DFT results

| formula | space group | case | functional | remark | result |
|---|---|---|---|---|---|
| Sc4CSb2 | I4/mmm | - | r2SCAN+rVV10 | the magnetic order is undecided | maximum atomic magnetic moment μ_max 0.18 μ_B; magnetization 0.10 T; absolute spin polarisation at the Fermi level 30 %; magnetic energy difference ΔE = E_other − E_FM (lowest-energy other order) 4 meV per magnetic atom |
| Cd5ZnO6 | C2/m | - | r2SCANh | - | enthalpy of formation -1.27 eV per atom |
| RbFeMo2O8 | P-3 | - | r2SCAN+U+rVV10 | - | volume per atom 16.1 Å^3/atom |
| Mg36FeIr17 | P4/mmm | spin polarization neglected | DFT (r2SCAN) | - | theoretical band gap 0.00 eV |
| Zn2WO4 | C2/c | bismuth-on-tungsten substitution | r2SCAN, against HSE06's band edges | - | donor ionisation energy (E_C − E_D) 1.41 eV; E_A − E_V 0.46 eV; distance of the deepest charge transition level from the closer band edge 0.46 eV |
| Fe3NiSi | R3m | - | DFT (r2SCAN) | - | total magnetic moment per atom 1.63 μ_B/atom |
| double perovskite Ca2LuNbO6 | - | (010) face | DFT (r2SCAN) | - | γ_surf 1.30 J/m² |
| ScIr3B2 | P6/mmm | (21-31) face | DFT (r2SCAN) | - | γ_surf 2.04 J/m² |
| ZrTe | P4/nmm | - | r2SCAN+D4 | - | crystallographic density D_x 7.08 g/cm^3; density of states at the Fermi energy 0.377 per eV per atom |
| Ta5GaB2 | I4/mcm | - | DFT (r2SCAN) | - | particle elongation (Gibbs–Wulff construction) 1; flatness of the Wulff polyhedron 1.08; dominant facet family's share of the equilibrium crystal shape (ECS) area 34 %; weighted surface energy of the Wulff shape 2.97 J/m²; ΔE_f (5 nm particle) -0.246 eV per atom; Wulff crystal sphericity 0.97 |
| DyAgTe2 | P-421m | - | DFT (r2SCAN) | - | volume per atom 29.7 Å^3/atom |
| V7Zn | R-3m | - | DFT (r2SCAN) | - | bulk modulus B_0 135 GPa |
| Ca2PdGe3 | P6/mmm | (20-21) face | DFT (r2SCAN) | - | γ_surf 0.88 J/m² |
| In2Te | P-3m1 | - | r2SCAN+rVV10 | - | particle elongation (Gibbs–Wulff construction) 1.01; flatness of the Wulff polyhedron 1; dominant facet family's share of the equilibrium crystal shape (ECS) area 30 %; weighted surface energy of the Wulff shape 0.395 J/m²; ΔE_f (5 nm particle) -0.175 eV per atom; Wulff crystal sphericity 0.95 |
| TlLaP2S6 | P21/c | - | hybrid DFT (HSE06) | - | theoretical lowest direct bandgap 3.73 eV; theoretical band-gap energy (incl. SOC) 3.58 eV; crystallographic density D_x 3.92 g/cm^3; energy above the convex hull of competing phases -17 meV/atom |
| Ti6ON5 | C2/m | (131) face | DFT (r2SCAN) | - | adsorption energy E_ads of H at the r2SCAN level -0.161 eV |
| Ba2NiSn6 | P-3m1 | (0001) face, spin polarization neglected | DFT (r2SCAN) | - | work function Φ 3.29 eV |
| Ti6Al2C | Fm-3m | - | OFR2 | - | crystallographic density D_x 4.17 g/cm^3; density of states at the Fermi energy 1.25 per eV per atom |
| Pd4AlSi | Pmc21 | (010) surface | DFT (r2SCAN) | - | work function Φ 4.68 eV |
| Y5ZrNbO12 | P1 | - | DFT (r2SCAN) | - | elastic shear modulus 75 GPa; E 195 GPa |
| Ni5Ge2 | P63cm | interstitial fluorine atom | DFT-PBEsol | with one Ni atom pushed out of its site | interstitial fluorine binding energy 0.31 eV; volume change on inserting one F atom 8.4 Å3 |
| TiPd2 | I4/mmm | (110) surface | DFT-PBEsol | - | work function Φ 4.55 eV |
| ordered ZnTe0.25Se0.75 | R3m | - | the study of doping limits (r2SCAN+rVV10, against HSE06's band edges) | - | n-type doping limit (E_CBM − E_F) -0.089 eV; Fermi-level limit for hole doping, measured upward from the top of the valence band -0.85 eV |
| DyRhSb | Pnma | - | DFT (r2SCAN) | - | enthalpy of formation -1.12 eV per atom |